## Pt2ThLu (C2/m)
r²SCAN results
net magnetic moment: 0.0 μB/atom

## RhSeCl (P-3m1)
r2SCAN+rVV10 results
net magnetic moment: 0.0 μB/atom